According to DFT-PBEsol, CuHfN2 in #156 has a formation energy of -0.68 eV/atom.
At the PET-MAD-S 1.6 (machine-learned potential) level, MgSiAs2 in Cm shows a volume of 23.6 Å³/atom.
According to DFT-HSE06, ordered Cd0.6Zn0.4Se0.4S0.4Te0.2 in #44 has a volume of 26.1 Å³/atom.
At the r²SCAN+D3(BJ) level, AuNCO in #11 shows a mean distance from the Au site to its 2 nearest neighbours of 2.035 Å.
At the HSE06+D3(BJ) level, ZrS2 in #166 (+3% biaxial strain in the (0001) plane) shows a calculated smallest direct gap of 2.233 eV.
According to WC, TiMoNi2Zn2 in #164 has a calculated band gap of 0.00 eV.
According to DFT-PBEsol, Hf2SiO in P63/mmc (remark: without LO-TO splitting) has a highest zone-center phonon frequency of 463 cm-1.
At the GAM level, TiAl3-type VPd3 (+3% shear strain between [100] and [001]) shows a net magnetic moment of 0.47 μB/atom.